Computed values

N-covered Nb(110) at a coverage of 9.8 N atoms/nm², starting from the clean surface (0.92 nm² cell) was studied in r²SCAN+rVV10 (remark: a rebuilt layer, which a real surface needn't reach; from a provisional projection), where its mean ICOHP before the modification step for the back bonds to niobium that remain intact, at a lifted surface niobium atom bonded to 2 of the added nitrogen atoms equals -2.14 eV and its post-modification mean ICOHP of intact back-bonds to Nb, for lifted surface Nb bonded to 2 added N equals -1.41 eV.